DFT results

Formula, Space group, Case, lab value, Theory, Result
Zr3Pt2Si4, C2/m, +0.75% biaxial strain in the (010) plane, -, r2SCAN, a-axis lattice constant 10.01 angstrom; cell length b 4.015 angstrom; unit cell dimension c 8.020 angstrom; density ρ 8.492 g/cc; mean nearest-neighbour distance 2.510 angstrom; shortest Pt–X distance (X in the first shell) 2.343 angstrom
Pd2Se3, Cmcm, -, -, r²SCAN+rVV10, a-axis lattice constant 6.102 angstrom; cell length b 12.77 angstrom; unit cell dimension c 5.861 angstrom; density ρ 6.543 g/cc; mean nearest-neighbour distance 2.432 angstrom
Be4 Se5 Te1 Zn2, P3m1, +0.5% biaxial strain parallel to (0001), -, HSE06, a-axis lattice constant 3.835 angstrom; unit cell dimension c 18.89 angstrom; density ρ 4.755 g/cc; mean nearest-neighbour distance 2.288 angstrom; shortest Te–X distance (X in the first shell) 2.388 angstrom; maximum first-shell Te–neighbour separation r_max 2.630 angstrom
4Hb-tantalum disulfide, -, -, "a = 3.332, c = 23.62 Å (4Hb); TaS2 (phase not stated): density = 6.86 g/cm³", r²SCAN+D3(BJ), a-axis lattice constant 3.342 angstrom; unit cell dimension c 23.80 angstrom; density ρ 7.070 g/cc; mean nearest-neighbour distance 2.465 angstrom; shortest S–X distance (X in the first shell) 2.460 angstrom; maximum first-shell S–neighbour separation r_max 2.471 angstrom
Hf2 Mg1 Ni9, P4/mmm, +0.8% biaxial strain parallel to (001), -, r2SCAN, a-axis lattice constant 3.698 angstrom; unit cell dimension c 10.83 angstrom; density ρ 10.20 g/cc; mean nearest-neighbour distance 2.568 angstrom; shortest Ni–X distance (X in the first shell) 2.545 angstrom; maximum first-shell Ni–neighbour separation r_max 2.624 angstrom
Co1 Fe1 Mn1 Pt1, Imm2, -3.6% [100] uniaxial strain, -, PBEsol, a-axis lattice constant 3.455 angstrom; cell length b 3.691 angstrom; unit cell dimension c 7.369 angstrom; density ρ 12.89 g/cc; mean nearest-neighbour distance 2.502 angstrom; shortest Co–X distance (X in the first shell) 2.476 angstrom
Al2 Cu4 In1 S4 Sc1 Se4, C2, +2% biaxial strain parallel to (100), -, r2SCAN, a-axis lattice constant 7.719 angstrom; cell length b 11.37 angstrom; unit cell dimension c 7.911 angstrom; density ρ 4.362 g/cc; mean nearest-neighbour distance 2.353 angstrom; shortest Al–X distance (X in the first shell) 2.296 angstrom
TaNb6WC4, P3m1, at 4 GPa, -, r2SCAN, a-axis lattice constant 3.105 angstrom; unit cell dimension c 19.60 angstrom; density ρ 9.844 g/cc; mean nearest-neighbour distance 2.173 angstrom; shortest Ta–X distance (X in the first shell) 2.175 angstrom; maximum first-shell Ta–neighbour separation r_max 2.175 angstrom
In2Al3AsP4, R3m, +1.6% biaxial strain in the (0001) plane, -, HSE06, a-axis lattice constant 4.077 angstrom; unit cell dimension c 48.98 angstrom; density ρ 3.599 g/cc; mean nearest-neighbour distance 2.434 angstrom; shortest In–X distance (X in the first shell) 2.523 angstrom; maximum first-shell In–neighbour separation r_max 2.569 angstrom
C4H10Se, P2_1, at 2 GPa, -, rVV10, a-axis lattice constant 5.032 angstrom; cell length b 4.786 angstrom; unit cell dimension c 10.27 angstrom; density ρ 1.861 g/cc; mean nearest-neighbour distance 1.150 angstrom; shortest Se–X distance (X in the first shell) 1.490 angstrom
Au2Cu, Cmcm, -, -, r2SCAN, a-axis lattice constant 3.652 angstrom; density ρ 16.15 g/cc; mean nearest-neighbour distance 2.680 angstrom; shortest Au–X distance (X in the first shell) 2.671 angstrom
Cu3In2Bi, Amm2, at 2.5 GPa, -, r2SCAN, a-axis lattice constant 4.190 angstrom; cell length b 4.196 angstrom; unit cell dimension c 12.90 angstrom; density ρ 9.216 g/cc; mean nearest-neighbour distance 2.632 angstrom; shortest Bi–X distance (X in the first shell) 2.842 angstrom